Simulation summary

Compound; Symmetry; Case; Method; Mean density of states in a window of roughly ±0.2 eV centred on EF [states/eV per atom]
Bi3NiPt; P21/m; under uniaxial strain of +1.5% in the [001] direction; SG4; 0.496
PbGe3C2; P3m1; -0.75% biaxial strain in the (11-20) plane; HSE; 0.084